Compound; System; Theory; Remark; Energy relative to 0.937 rock-salt MgO + 0.063 rock-salt CaO [meV per formula unit]
rs-MgO (16-f.u. supercell, 1 Mg replaced with Ca); at zero stress; GGA-PBEsol; not checked against measurements; 52.1